the reaction 1/8 [Al(N(CH3)2)3]2(g) + Cu(P(CH3)3)Cp(g) + 1/4 H2(g) → Cu(s) + 1/4 Al(N(CH3)2)2Cp(g) + 3/4 CpH(g) + P(CH3)3(g) + 1/4 CH3NCH2(g) by r2SCAN+rVV10//rev-vdW-DF2 (remark: this method missed its lab check, putting depositions too far uphill) → ΔE_elec of reaction 0.31 eV, ΔG at 200 °C with each gas at 1 bar -0.36 eV, ΔG at 300 °C with each gas at 1 bar -0.48 eV, ΔG at 400 °C with each gas at 1 bar -0.61 eV